| Compound | Symmetry | Case | Method | Remark | Result |
|---|---|---|---|---|---|
| Ir1 Rh2 Zn1 | #139 | point defect Pt(Ir), 1 of 8 replaced | GGA-PBEsol | - | density of states within about 0.4 eV of the Fermi energy 0.803 states/eV per atom |
| Ge1 Sr4 Zn3 | #25 | neutral point defect Zn(i), 32-atom supercell | HSE | - | density of states within about 0.4 eV of the Fermi energy 0.548 states/eV per atom |
| B1 Co6 Ge2 | #189 | point defect Zn(Ge), 1 of 6 replaced | r²SCAN | - | density of states within about 0.4 eV of the Fermi energy 0.743 states/eV per atom; spin polarization P close to the Fermi level -70.93 %; total spin moment per cell 23.92 Bohr magnetons; maximum spin magnetic moment on a single atom 1.578 Bohr magnetons |
| Ag1 W3 | #221 | point defect Cr(W), 1 of 24 replaced | HSE | - | density of states within about 0.4 eV of the Fermi energy 0.449 states/eV per atom |
| As1 Cu1 Mg1 | #156 | neutral point defect V(As) (next to 6 Cu and 1 Mg), 54-atom supercell | r2SCAN+rVV10 | doubtful: the average over energy may be far from the value at the Fermi level itself, and can even change the other way | density of states within about 0.4 eV of the Fermi energy 0.129 states/eV per atom |
| C4 In2 P2 Sc1 Ti7 | #39 | widely separated impurity pair | HISS | - | density of states within about 0.4 eV of the Fermi energy 0.350 states/eV per atom |
| Cu2 Sc2 Zn3 | #12 | - | GGA-PBEsol | - | density of states within about 0.4 eV of the Fermi energy 0.596 states/eV per atom |
| Ca3Sb2P | P63 | - | LDA+SOC | - | density of states within about 0.4 eV of the Fermi energy 0.210 states/eV per atom |
| Sn2S3Te | P1 | neutral Te vacancy (site 2 of 2), 24-atom cell | HSE06+D3(BJ) | - | density of states within about 0.4 eV of the Fermi energy 0.096 states/eV per atom |
| C3 N3 Ti4 V2 | #99 | neutral point defect v(V) (next to 5 C and 1 N), 48-atom supercell | GGA-PBEsol | - | density of states within about 0.4 eV of the Fermi energy 0.390 states/eV per atom |
| VMo2TaS8 | Imm2 | - | DFT-LDA | - | density of states within about 0.4 eV of the Fermi energy 0.373 states/eV per atom; spin polarization P close to the Fermi level -2.47 %; maximum spin magnetic moment on a single atom 0.446 Bohr magnetons |
| Al3 Cu1 Ti2 | #166 | neutral point defect Ti(Cu), 48-atom supercell | r²SCAN | - | density of states within about 0.4 eV of the Fermi energy 0.808 states/eV per atom |
| Ga1 La1 Pt2 | #62 | - | HSE | - | density of states within about 0.4 eV of the Fermi energy 0.415 states/eV per atom |
| Ba1 Cr1 S3 | #194 | vanadium at the Cr position, 1 of 6 replaced | OFR2 | - | density of states within about 0.4 eV of the Fermi energy 0.536 states/eV per atom; spin polarization P close to the Fermi level 46.64 %; total spin moment per cell 10.21 Bohr magnetons; maximum spin magnetic moment on a single atom 2.106 Bohr magnetons |
| Ir1 Li2 Si3 | #194 | - | GGA-PBEsol | - | density of states within about 0.4 eV of the Fermi energy 0.296 states/eV per atom; G_Hill 72.31 GPa; E_VRH 180.9 GPa; single-crystal elastic constant C11 199.8 GPa; single-crystal elastic constant C12 71.60 GPa; single-crystal elastic constant C13 64.27 GPa |
| Co1 Ni3 Ti4 | #38 | - | HSEsol | - | density of states within about 0.4 eV of the Fermi energy 0.463 states/eV per atom |
| Zr3FeAl3Si2 | P31m | neutral Fe-on-Si antisite, 27-atom cell | r²SCAN | - | density of states within about 0.4 eV of the Fermi energy 0.430 states/eV per atom |
| orthorhombic MnAl6 | - | point defect Si(Al) (site 1 of 3), 1 of 36 replaced | optB88-vdW | - | density of states within about 0.4 eV of the Fermi energy 0.315 states/eV per atom |
| dimolybdenum carbide | #162 | point defect Hf(Mo), 1 of 18 replaced | r2SCAN-L | - | density of states within about 0.4 eV of the Fermi energy 0.625 states/eV per atom |
| NbIr2Cu | I4/mmm | Fe substituting for Cu, 20% Fe | HISS | - | density of states within about 0.4 eV of the Fermi energy 0.306 states/eV per atom; spin polarization P close to the Fermi level -1.77 %; total spin moment per cell 3.525 Bohr magnetons; maximum spin magnetic moment on a single atom 3.493 Bohr magnetons |
| C1 N2 Ta2 W1 | #1 | neutral point defect V(Ta) (6-fold site), 36-atom supercell | r²SCAN | - | density of states within about 0.4 eV of the Fermi energy 0.192 states/eV per atom |
| Pd1 Ru1 Zr2 | #123 | neutral point defect Ru(Zr), 32-atom supercell | HSE | - | density of states within about 0.4 eV of the Fermi energy 0.549 states/eV per atom |
| NiAs-type SnCu | - | point defect As(Cu), 12.5% As doping | HSEsol | - | density of states within about 0.4 eV of the Fermi energy 0.311 states/eV per atom |
| P1 Si3 Te4 Y8 | #166 | - | DFT-LDA | - | density of states within about 0.4 eV of the Fermi energy 0.240 states/eV per atom |